Simulation summary

molybdenum titanium boride (MoTiB<sub>2</sub>) (I4<sub>1</sub>md, No. 109); DFT (PBE); average volume per atom 10 Å³/atom